DFT results

We ran DFT-r2SCAN on an H atom (neighbours Zn at 1.66 Å (which has 3 O), Zn at 1.72 Å (3 O); nearest O at 2.69 and 2.71 Å) at an O vacancy holding one H (charge 0; as H on metal; the missing O was bonded to 5 Zn; nearest metals Zn at 2.0 Å, Zn at 2.2 Å, Zn at 2.2 Å, Zn at 2.4 Å and Zn at 2.4 Å) in amorphous gallium-zinc oxide (1:5 Ga:Zn) (remark: a learned potential made the glass; it may ionize in a larger cell; this form is never the stable one in HSE06) and found that its s-orbital spin population in the atom's PAW sphere is 0.013 electrons.

When an In atom (neighbours O at 2.07, 2.08, 2.10, 2.17 and 2.24 Å; nearest metal Ga at 2.92 Å; 2.35 Å from the defect) at an O vacancy (charge +1; the missing O was bonded to 3 In; nearest metals In at 2.0 Å, In at 2.2 Å, In at 2.3 Å, Ga at 3.3 Å and Ga at 3.7 Å) in InGaZnO₄ (amorphous, low density, 4.75 g/cm³) is calculated with HSE06 on r2SCAN geometries (remark: a learned potential made the glass; this form is never the stable one in HSE06), the s-orbital spin population in the atom's PAW sphere is 0.011 electrons, the l = 1 projected spin population in the atom's PAW augmentation sphere is 0.004 electrons and the atomic d spin population ρd within the PAW radius is 0.003 electrons.

We ran HSE06 on r2SCAN geometries on an In atom (neighbours O at 2.15, 2.16, 2.17, 2.23, 2.26 and 2.34 Å; nearest metal Ga at 3.10 Å; 4.9 Å from the defect) at an O vacancy holding one H (charge 0; as H on metal; the missing O was bonded to 2 Ga and 1 Zn; nearest metals Ga at 1.7 Å, Ga at 2.0 Å, Zn at 2.2 Å, Ga at 3.3 Å and Ga at 3.3 Å) in non-crystalline In–Ga–Zn oxide with [In]:[Ga]:[Zn] = 1:4:1 (remark: a learned potential made the glass; it may ionize in a larger cell; this form is never the stable one in HSE06) and found that its s-orbital spin population in the atom's PAW sphere is 0.009 electrons, its l = 1 projected spin population in the atom's PAW augmentation sphere is 0.002 electrons and its atomic d spin population ρd within the PAW radius is 0.000 electrons.

We ran DFT-r2SCAN on an In atom (neighbours O at 2.12, 2.12, 2.15 and 2.36 Å; nearest metal Zn at 2.91 Å; 1.93 Å from the defect) with the most spin in its sphere at an O vacancy (charge +1; the missing O was bonded to 1 In and 3 Zn; nearest metals In at 1.9 Å, Zn at 2.0 Å, Zn at 2.1 Å, Zn at 2.3 Å and Zn at 3.4 Å) in amorphous In-Zn oxide (In:Zn = 1:3) (remark: a learned potential made the glass; it may ionize in a larger cell; this form is never the stable one in HSE06) and found that its s-orbital spin population in the atom's PAW sphere is 0.100 electrons, its l = 1 projected spin population in the atom's PAW augmentation sphere is 0.071 electrons and its atomic d spin population ρd within the PAW radius is 0.003 electrons.

When a Ga atom (neighbours O at 1.82, 1.85, 1.86 and 1.86 Å; nearest metal Zn at 2.81 Å; 2.31 Å from the defect) at interstitial H (charge 0; as H on metal; nearest metals Zn at 1.7 Å, Ga at 2.3 Å, Ga at 2.6 Å, Ga at 2.9 Å and Ga at 3.0 Å) in non-crystalline In–Ga–Zn oxide with [In]:[Ga]:[Zn] = 1:2:1 is calculated with LAK on r2SCAN geometries (remark: a learned potential made the glass; this form is never the stable one in HSE06), the s-orbital spin population in the atom's PAW sphere is -0.004 electrons, the l = 1 projected spin population in the atom's PAW augmentation sphere is -0.006 electrons and the atomic d spin population ρd within the PAW radius is 0.001 electrons.

When an H atom (neighbours Ga at 1.63 Å (which has 3 O), In at 2.25 Å (4 O); nearest O at 2.75 and 2.75 Å) at an O vacancy holding one H (charge 0; as H on metal; the missing O was bonded to 2 In and 1 Ga; nearest metals In at 1.7 Å, In at 2.0 Å, Ga at 2.2 Å, Zn at 3.4 Å and Zn at 3.5 Å) in non-crystalline In–Ga–Zn oxide with [In]:[Ga]:[Zn] = 1:3:2 is calculated with DFT-r2SCAN (remark: a learned potential made the glass; this form is never the stable one in HSE06), the s-orbital spin population in the atom's PAW sphere is 0.038 electrons.

When an In atom (neighbours O at 2.21, 2.27, 2.27, 2.29, 2.30, 2.33 and 2.34 Å; nearest metal Zn at 2.93 Å; 4.65 Å from the defect) at an O vacancy (charge +1; the missing O was bonded to 1 In and 3 Zn; nearest metals In at 1.7 Å, Zn at 2.2 Å, Zn at 2.4 Å, Zn at 2.9 Å and Zn at 3.3 Å) in amorphous indium-zinc oxide (1:1 In:Zn) is calculated with HSE06 on r2SCAN geometries (remark: a learned potential made the glass; it may ionize in a larger cell; this form is never the stable one in HSE06), the s-orbital spin population in the atom's PAW sphere is 0.002 electrons, the l = 1 projected spin population in the atom's PAW augmentation sphere is 0.000 electrons and the atomic d spin population ρd within the PAW radius is 0.000 electrons.

When a Zn atom (neighbours O at 1.88, 1.96, 2.03 and 2.06 Å; nearest metal Zn at 2.80 Å; 2.29 Å from the defect) at an O vacancy (charge +1; the missing O was bonded to 1 Ga and 3 Zn; nearest metals Zn at 1.8 Å, Zn at 2.1 Å, Zn at 2.3 Å, Ga at 2.7 Å and Zn at 2.9 Å) in non-crystalline In–Ga–Zn oxide with [In]:[Ga]:[Zn] = 1:3:6 is calculated with HSE06 on r2SCAN geometries (remark: a learned potential made the glass; this form is never the stable one in HSE06), the s-orbital spin population in the atom's PAW sphere is -0.001 electrons, the l = 1 projected spin population in the atom's PAW augmentation sphere is -0.001 electrons and the atomic d spin population ρd within the PAW radius is 0.003 electrons.

We ran HSE06 on r2SCAN geometries on a Ga atom (neighbours O at 1.80, 1.83 and 1.93 Å; nearest metal Zn at 2.78 Å; 1.67 Å from the defect) with the most spin in its sphere at an O vacancy (charge +1; the missing O was bonded to 1 In, 1 Ga and 2 Zn; nearest metals Ga at 1.7 Å, Zn at 2.1 Å, Zn at 2.2 Å, In at 2.4 Å and Zn at 3.5 Å) in amorphous In-Ga-Zn oxide (In:Ga:Zn = 4:2:3) (remark: a learned potential made the glass; this form is never the stable one in HSE06) and found that its s-orbital spin population in the atom's PAW sphere is 0.096 electrons, its l = 1 projected spin population in the atom's PAW augmentation sphere is 0.109 electrons and its atomic d spin population ρd within the PAW radius is 0.010 electrons.

When an In atom (neighbours O at 2.03, 2.13, 2.17, 2.22 and 2.35 Å; nearest metal Zn at 2.85 Å; 4.92 Å from the defect) at an O vacancy (charge +1; the missing O was bonded to 2 In and 2 Zn; nearest metals In at 2.0 Å, Zn at 2.1 Å, In at 2.2 Å, Zn at 2.9 Å and Zn at 3.5 Å) in amorphous indium-zinc oxide (1:2 In:Zn) is calculated with LAK on r2SCAN geometries (remark: a learned potential made the glass; it may ionize in a larger cell; this form is never the stable one in HSE06), the s-orbital spin population in the atom's PAW sphere is 0.003 electrons, the l = 1 projected spin population in the atom's PAW augmentation sphere is 0.001 electrons and the atomic d spin population ρd within the PAW radius is 0.001 electrons.

When a Ga atom (neighbours O at 1.81, 1.83 and 1.87 Å; nearest metal Zn at 2.77 Å; 1.87 Å from the defect) with the most spin in its sphere at an O vacancy (charge +1; the missing O was bonded to 1 In, 1 Ga and 2 Zn; nearest metals Ga at 1.9 Å, Zn at 1.9 Å, In at 2.1 Å, Zn at 2.4 Å and In at 3.3 Å) in amorphous In-Ga-Zn oxide (In:Ga:Zn = 1:1:2) is calculated with HSE06 on r2SCAN geometries (remark: a learned potential made the glass; it may ionize in a larger cell; this form is never the stable one in HSE06), the s-orbital spin population in the atom's PAW sphere is 0.054 electrons, the l = 1 projected spin population in the atom's PAW augmentation sphere is 0.079 electrons and the atomic d spin population ρd within the PAW radius is 0.015 electrons.

We ran LAK on r2SCAN geometries on an In atom (neighbours O at 2.04, 2.06, 2.12, 2.19 and 2.32 Å; nearest metal In at 3.26 Å; 6.12 Å from the defect) at an O vacancy holding one H (charge 0; as H on metal; the missing O was bonded to 2 In and 2 Ga; nearest metals Ga at 2.0 Å, In at 2.3 Å, Ga at 2.4 Å, In at 2.4 Å and Ga at 3.4 Å) in amorphous indium-gallium oxide (3:1 In:Ga) (remark: a learned potential made the glass; it may ionize in a larger cell; this form is never the stable one in HSE06) and found that its s-orbital spin population in the atom's PAW sphere is 0.004 electrons, its l = 1 projected spin population in the atom's PAW augmentation sphere is 0.002 electrons and its atomic d spin population ρd within the PAW radius is 0.001 electrons.

We ran DFT-r2SCAN on a Zn atom (neighbours O at 1.92, 1.98, 1.98 and 2.00 Å; H at 1.70 Å; nearest metal Zn at 2.83 Å; 1.7 Å from the defect) at interstitial H (charge 0; as H on metal; nearest metals Zn at 1.7 Å, In at 2.3 Å, In at 2.5 Å, In at 3.1 Å and Zn at 3.2 Å) in amorphous In-Ga-Zn oxide (In:Ga:Zn = 5:1:6) (remark: a learned potential made the glass; the structure isn't a minimum in HSE06; this form is never the stable one in HSE06) and found that its s-orbital spin population in the atom's PAW sphere is -0.013 electrons, its l = 1 projected spin population in the atom's PAW augmentation sphere is -0.006 electrons and its atomic d spin population ρd within the PAW radius is 0.101 electrons.

We ran DFT-r2SCAN on a Ga atom (neighbours O at 1.82, 1.83 and 1.89 Å; nearest metal Ga at 2.72 Å; 1.71 Å from the defect) with the most spin in its sphere at an O vacancy (charge +1; the missing O was bonded to 3 Ga; nearest metals Ga at 1.6 Å, Ga at 1.7 Å, Ga at 2.6 Å, Ga at 3.3 Å and Ga at 3.4 Å) in amorphous Ga-Zn oxide (Ga:Zn = 5:1) (remark: a learned potential made the glass; the structure isn't a minimum in HSE06; this form is never the stable one in HSE06) and found that its s-orbital spin population in the atom's PAW sphere is 0.048 electrons, its l = 1 projected spin population in the atom's PAW augmentation sphere is 0.086 electrons and its atomic d spin population ρd within the PAW radius is 0.011 electrons.

When a Ga atom (neighbours O at 1.87, 1.90, 1.92, 1.93 and 2.25 Å; nearest metal Ga at 3.01 Å; 3.04 Å from the defect) at interstitial H (charge 0; as H on metal; nearest metals Ga at 1.8 Å, Ga at 2.5 Å, Ga at 2.5 Å, Ga at 2.8 Å and Ga at 3.0 Å) in Ga₂O₃ in the amorphous state is calculated with DFT-r2SCAN (remark: a learned potential made the glass; this form is never the stable one in HSE06), the s-orbital spin population in the atom's PAW sphere is -0.001 electrons, the l = 1 projected spin population in the atom's PAW augmentation sphere is -0.001 electrons and the atomic d spin population ρd within the PAW radius is 0.000 electrons.

When an O atom (neighbours Ga at 1.88 Å (which has 4 O), In at 2.11 Å (5 O), In at 2.14 Å (5 O); 2.93 Å from the defect) at an O vacancy (charge +1; the missing O was bonded to 4 In; nearest metals In at 2.2 Å, In at 2.3 Å, In at 2.3 Å, Ga at 3.3 Å and Ga at 3.6 Å) in amorphous In-Ga oxide (In:Ga = 1:2) is calculated with DFT-r2SCAN (remark: a learned potential made the glass; it may ionize in a larger cell; this form is never the stable one in HSE06), the s-orbital spin population in the atom's PAW sphere is 0.010 electrons and the l = 1 projected spin population in the atom's PAW augmentation sphere is 0.062 electrons.

We ran DFT-r2SCAN on an H atom (neighbours Zn at 1.71 Å (which has 3 O), In at 1.98 Å (5 O); nearest O at 2.46 and 2.57 Å) at interstitial H (charge 0; as H on metal; nearest metals Zn at 1.7 Å, In at 2.0 Å, Zn at 2.7 Å, In at 2.8 Å and Zn at 3.2 Å) in amorphous In-Ga-Zn oxide (In:Ga:Zn = 1:1:4) (remark: a learned potential made the glass; the structure isn't a minimum in HSE06; this form is never the stable one in HSE06) and found that its s-orbital spin population in the atom's PAW sphere is 0.104 electrons.

When an H atom (neighbours Zn at 1.66 Å (which has 3 O), Zn at 1.68 Å (3 O); nearest O at 2.45 and 2.49 Å) at an O vacancy holding one H (charge 0; as H on metal; the missing O was bonded to 1 Ga and 3 Zn; nearest metals Zn at 2.0 Å, Zn at 2.0 Å, Ga at 2.0 Å, Zn at 2.1 Å and Zn at 3.6 Å) in amorphous gallium-zinc oxide (1:1 Ga:Zn) is calculated with DFT-r2SCAN (remark: a learned potential made the glass; this form is never the stable one in HSE06), the s-orbital spin population in the atom's PAW sphere is 0.001 electrons.

We ran LAK on r2SCAN geometries on an O atom (neighbours Ga at 1.84 Å (which has 3 O), Ga at 1.87 Å (5 O), In at 2.10 Å (6 O); 3.12 Å from the defect) at an O vacancy (charge +1; the missing O was bonded to 1 In and 2 Ga; nearest metals Ga at 1.8 Å, Ga at 2.0 Å, In at 2.3 Å, Ga at 3.4 Å and Zn at 3.6 Å) in non-crystalline In–Ga–Zn oxide with [In]:[Ga]:[Zn] = 2:3:1 (remark: a learned potential made the glass; this form is never the stable one in HSE06) and found that its s-orbital spin population in the atom's PAW sphere is 0.005 electrons and its l = 1 projected spin population in the atom's PAW augmentation sphere is 0.042 electrons.

We ran HSE06 on r2SCAN geometries on a Ga atom (neighbours O at 1.81, 1.85, 1.90 and 2.00 Å; nearest metal Ga at 2.98 Å; 2.03 Å from the defect) at an O vacancy (charge +1; the missing O was bonded to 1 In and 2 Ga; nearest metals Ga at 1.8 Å, Ga at 2.0 Å, In at 2.1 Å, Ga at 3.6 Å and Ga at 3.6 Å) in amorphous indium-gallium oxide (1:5 In:Ga) (remark: a learned potential made the glass; this form is never the stable one in HSE06) and found that its s-orbital spin population in the atom's PAW sphere is 0.003 electrons, its l = 1 projected spin population in the atom's PAW augmentation sphere is 0.007 electrons and its atomic d spin population ρd within the PAW radius is 0.005 electrons.

When a Zn atom (neighbours O at 1.87, 1.94 and 2.00 Å; nearest metal In at 2.96 Å; 2.36 Å from the defect) at an O vacancy holding one H (charge 0; as H on metal; the missing O was bonded to 3 In; nearest metals In at 1.7 Å, Zn at 2.4 Å, In at 2.5 Å, Zn at 2.5 Å and Zn at 3.2 Å) in amorphous indium-zinc oxide (2:1 In:Zn) is calculated with LAK on r2SCAN geometries (remark: a learned potential made the glass; the structure isn't a minimum in HSE06; it may ionize in a larger cell; this form is never the stable one in HSE06), the s-orbital spin population in the atom's PAW sphere is -0.004 electrons, the l = 1 projected spin population in the atom's PAW augmentation sphere is 0.009 electrons and the atomic d spin population ρd within the PAW radius is 0.019 electrons.

When an In atom (neighbours O at 2.07, 2.11, 2.13, 2.16 and 2.22 Å; nearest metal In at 3.25 Å; 3.79 Å from the defect) at an O vacancy (charge +1; the missing O was bonded to 1 In and 3 Zn; nearest metals In at 2.1 Å, Zn at 2.2 Å, Zn at 2.5 Å, Zn at 2.7 Å and Zn at 3.3 Å) in non-crystalline In–Ga–Zn oxide with [In]:[Ga]:[Zn] = 3:1:1 is calculated with LAK on r2SCAN geometries (remark: a learned potential made the glass; it may ionize in a larger cell; this form is never the stable one in HSE06), the s-orbital spin population in the atom's PAW sphere is 0.005 electrons, the l = 1 projected spin population in the atom's PAW augmentation sphere is 0.001 electrons and the atomic d spin population ρd within the PAW radius is 0.000 electrons.

We ran LAK on r2SCAN geometries on an In atom (neighbours O at 2.07, 2.07, 2.09 and 2.17 Å; nearest metal Zn at 3.00 Å; 1.93 Å from the defect) at an O vacancy (charge +1; the missing O was bonded to 4 In; nearest metals In at 1.9 Å, In at 2.1 Å, In at 2.1 Å, In at 2.5 Å and Zn at 3.2 Å) in non-crystalline In–Ga–Zn oxide with [In]:[Ga]:[Zn] = 5:1:3 (remark: a learned potential made the glass; the structure isn't a minimum in HSE06; it may ionize in a larger cell; this form is never the stable one in HSE06) and found that its s-orbital spin population in the atom's PAW sphere is 0.026 electrons, its l = 1 projected spin population in the atom's PAW augmentation sphere is 0.027 electrons and its atomic d spin population ρd within the PAW radius is 0.008 electrons.

We ran DFT-r2SCAN on a Zn atom (neighbours O at 2.00, 2.01, 2.01 and 2.02 Å; nearest metal Zn at 3.09 Å; 4.97 Å from the defect) at an O vacancy (charge +1; the missing O was bonded to 1 Ga and 3 Zn; nearest metals Ga at 1.7 Å, Zn at 1.8 Å, Zn at 2.6 Å, Zn at 2.6 Å and Zn at 3.5 Å) in amorphous gallium-zinc oxide (1:2 Ga:Zn) (remark: a learned potential made the glass; this form is never the stable one in HSE06) and found that its s-orbital spin population in the atom's PAW sphere is 0.003 electrons, its l = 1 projected spin population in the atom's PAW augmentation sphere is 0.003 electrons and its atomic d spin population ρd within the PAW radius is 0.002 electrons.